Computed values

At the r2SCAN+rVV10 on a learned potential's paths level, vacancy-mediated Sn self-diffusion in SnBr2 (space group #62) (ion charge: 2, path: the easiest) shows a migration barrier of 0.95 eV.
According to RPA+ on r2SCAN's orbitals, Be migration by the interstitial mechanism in BN (zinc-blende, charge +2) (remark: this method missed its lab check) has a migration barrier (in all three dimensions) of 1.97 eV.
According to CCSD(T) embedded in RPA+, Na interstitial migration in TiO2 (rutile, q = +1) (remark: this method missed its lab check) has a migration barrier (along [0 0 1]) of 0.05 eV.
At the HSE06 level, diffusion of the O_C-Va_C complex in SiC (space group #186) (4H, q = +2) shows a migration barrier (within the (0 0 1) plane) of 4.22 eV and a top of the highest hop in which the guest moves of 2.40 eV.
According to HSE06, Cr interstitial migration in ZnO (q = +3, unpaired electrons: 3) has a migration barrier (within the (0 0 1) plane) of 1.26 eV.
At the HSE06 level, Ca interstitial migration in InP (q = +2) shows a migration barrier (in all three dimensions) of 1.38 eV.
According to RPA+ on HSE06's orbitals, C interstitial migration in ZnSe (q = +2) (remark: this method missed its lab check) has a migration barrier (in all three dimensions) of 0.64 eV.
According to r²SCAN, Br interstitial migration in SiGe (space group #216) (ordered zinc-blende, q = +1) (remark: At the highest saddle the closed shell isn't the lowest electronic state) has a migration barrier (in all three dimensions) of 1.81 eV.
According to r²SCAN, diffusion of the Ru_Rh-Va_Rh complex in Rh has a migration barrier (in all three dimensions) of 2.24 eV, a top of the highest hop in which the guest moves of 2.24 eV, an activation energy of diffusion of 4.05 eV, a vacancy formation energy of 1.81 eV and a solute-vacancy binding energy (positive if they attract) of 0.00 eV.
According to HSE06, Pt interstitial migration in Ge (q = 0) has a migration barrier (in all three dimensions) of 0.44 eV.
At the HSE06 level, In interstitial migration in Sc2O3 (space group #206) (bixbyite, q = +3) shows a migration barrier (in all three dimensions) of 1.42 eV.
According to HSE06, C interstitial migration in GaSb (q = 0) has a migration barrier (in all three dimensions) of 0.48 eV.